First-principles data

## Zr2Mo3Si4 (zirconium molybdenum silicide) [P2_1/c], neutral Zr vacancy (V_Zr), supercell of 36 atoms
PBEsol results
density of states within about 0.4 eV of the Fermi level: 0.547 states/eV per atom

## Mg3Pt2PdGa3 [P31m]
HSE06 results
density of states within about 0.4 eV of the Fermi level: 0.272 states/eV per atom

## Sc3As2S [Immm], (010) surface, 10.7 Å film
LDA results
work function: 3.86 eV

## CaInCl3 (calcium indium chloride) [Cmcm], Zn substituting for In (Zn_In), 1 out of 6
r2SCAN+rVV10 results
remark: doubtful: the result may have an error that comes from the set-up or the analysis
mean distance from the doped site to its 8 nearest neighbours: 3.245 Å

## InGa3AlP5 (indium gallium aluminum phosphide) [Cm]
r²SCAN results
remark: doubtful
electron effective mass: 0.38 m_e

## Sr2Pt3Zn4In intermetallic [C222], Al substituting for Zn (Al_Zn) (site 1 of 3), 1 out of 12
PET-OMat-S (machine-learned potential) results
substitution energy: -0.69 eV

## Au2Ag7 intermetallic [P-62m]
PET-OMat-S (machine-learned potential) results
bulk modulus: 96 GPa

## Ti2VSi2Ge [Cmmm]
PBEsol results
volume: 14.0 Å³/atom

## AlB2-type tantalum diboride, Au substituting for Ta (Au_Ta), 1 out of 24
HSE06 results
density of states within about 0.4 eV of the Fermi level: 0.256 states/eV per atom

## HfTa2MoC3 (hafnium tantalum molybdenum carbide) [R3m], (11-20) slab, 7.8 Å slab
SCAN+rVV10 results
work function: 3.97 eV

## Ge3Te4 [R-3m]
r2SCAN+rVV10 results
remark: doubtful: the k-mesh, or the interpolation on it, may be too coarse
lattice constant a: 4.090 Å
lattice constant c: 39.14 Å

## tristrontium aluminate (Sr3Al2O6) [I4/mmm], (1 0 1) slab, 7.4 Å slab
HSE06 results
surface energy: 0.94 J/m2